{"formula": "hexagonal GaN", "case": "iron-tin pair (Fe_Ga–Sn_Ga), charge 0, spin 2, about Cs symmetry, nucleus: Ga with 4 N at 1.92 to 1.96 Å, 3.26 Å from the atom with the most spin, mean of 2 alike", "xc": "PBEsol on HSE06 geometries", "remark": "the isotropic part lacks core polarization", "isotropic hf interaction constant a of ⁶⁹Ga [MHz]": 7.50, "⁶⁹Ga anisotropic hyperfine parameter b (A∥ = a + 2b) [MHz]": 0.74}
{"formula": "monoclinic Ga2O3", "case": "substitutional tungsten on the gallium site (W_Ga), charge +1, spin 1, on the Ga site with 6 O at a mean 2.00 Å, about C1 symmetry, nucleus: Ga with 4 O at 1.82 to 1.87 Å, 3.36 Å from the atom with the most spin", "xc": "DFT-HSE06", "remark": "the isotropic part lacks core polarization", "isotropic hf interaction constant a of ⁶⁹Ga [MHz]": 39.5, "⁶⁹Ga anisotropic hyperfine parameter b (A∥ = a + 2b) [MHz]": 1.63}